Simulation summary

When rutile TiO2 (space group P4_2/mnm) ((001) plane strained biaxially by +1.5%, remaining dimensions unchanged) is calculated with PBE, the computed E_g is 1.84 eV. When unstrained TiO2 (rutile, P42/mnm) is measured, the band gap is 3.0 eV (direct).
We ran PBEsol on Pb3ZrTi2O9 (space group P4mm) ((001)-plane biaxial strain: +1%) and found that its computed E_g is 1.61 eV.
When Ge3SiO8 (space group C2/m) is calculated with PBEsol, the computed E_g is 2.24 eV.
We ran r²SCANh on InGaP2 (space group P3m1) and found that its computed E_g is 1.58 eV. When InGaP2 (phase not stated) is measured, the band gap is 1.83 eV (p-type).